Within r2SCAN+D3(BJ), ZrSOI2 [#2] is found to have a hole conductivity effective mass (directional harmonic mean) of 1.354 mₑ and a ΔE_mix vs. P-1 ZrS2I2 and P-1 ZrO2I2 of -75.61 meV/atom.
A sheet of Mo3S2Se3Te [#8] (1L nanosheet) was studied in r2SCAN+D3(BJ) (remark: doubtful), where its hole conductivity effective mass (directional harmonic mean) equals 6.529 mₑ.
Within PBEsol, lead zirconium tin oxide (Pb3Zr2SnO9) [#8] (remark: doubtful) is found to have a hole conductivity effective mass (directional harmonic mean) of 0.966 mₑ.
Within r²SCAN, Li3PTe4 [#31] is found to have a hole conductivity effective mass (directional harmonic mean) of 0.924 mₑ, a Hill shear modulus of 7.80 GPa, an E_VRH of 20.82 GPa, a maximum zone-centre vibrational frequency of the computational cell of 372.4 cm^-1, a Poisson's ratio (Voigt–Reuss–Hill average) of 0.335 and a polycrystalline longitudinal elastic wave velocity vl of 2.839 km s⁻¹.